Computed values

Task: estimate the r2SCAN+U result for CsVMoF6 in Imma.
Answer: mean spins with what they induce (V) 3 μB and mean spins with what they induce (Mo) 3 μB

Q: What does r2SCAN+U give for SnV(PO4)2 in P21/m?
A: The mean spins with what they induce (V) is 3 μB.

Task: estimate the r2SCAN result for YZrBi in P4/nmm.
Answer: mean spins with what they induce (Y) 0.32 μB and mean spins with what they induce (Zr) 0.19 μB

Task: estimate the r2SCAN+U result for EuCo2Ga3 in Cmcm.
Answer: mean spins with what they induce (Eu) 7.18 μB and mean spins with what they induce (Co) 1.41 μB

Q: What does r2SCAN give for Ni2IrCu in Cmmm?
A: The mean spins with what they induce (Ni) is 0.48 μB and the mean spins with what they induce (Ir) is 0.36 μB.

Task: estimate the r2SCAN result for LiGdRhSb in F-43m.
Answer: mean spins with what they induce (Gd) 7 μB

Task: estimate the r2SCAN+U result for Fr2KMoF6 in Fm-3m.
Answer: mean spins with what they induce (Mo) 3 μB

Q: What does r2SCAN+rVV10 give for NbP2S6 in P1?
A: The mean spins with what they induce (Nb) is 1 μB.

Q: What does r2SCAN+U give for FeF3 (iron trifluoride) in Fd-3m?
A: The mean spins with what they induce (Fe) is 5 μB.

Q: What does r2SCAN give for LaCoNi in P-6m2 (remark: With all its spins parallel, the crystal lies 34 meV per spin above this order in r2SCAN, which is far less than in the model. So its spins don't follow the model, and none of these values can be relied on)?
A: The mean spins with what they induce (Co) is 1.02 μB.

Q: What does r2SCAN give for Ca2LuRuO6 in P21/c?
A: The mean spins with what they induce (Ru) is 2.93 μB.

Q: What does r2SCAN give for SrFe2OSe2 in Pmmn?
A: The mean spins with what they induce (Fe) is 4 μB.